First-principles data

Task: estimate the r2SCAN meta-GGA result for the (100) surface of BaIrIn4 (Pmma) (ending in In over BaIrIn).
Answer: electron work function 3.72 eV

Q: What does r2SCAN meta-GGA give for CaLaPdZn(011) surface (#38) (outermost layer a half-occupied layer of Ca, subsurface Pd)?
A: The electron work function is 3.06 eV.

Q: What does r2SCAN meta-GGA give for GdCo2Si2(001) surface (#139) (outermost layer a half-occupied layer of Gd, subsurface Si)?
A: The electron work function is 2.69 eV.

Task: estimate the r2SCAN meta-GGA result for Y5Si4(010) surface (#62) (outermost layer Si, subsurface Y).
Answer: electron work function 4.48 eV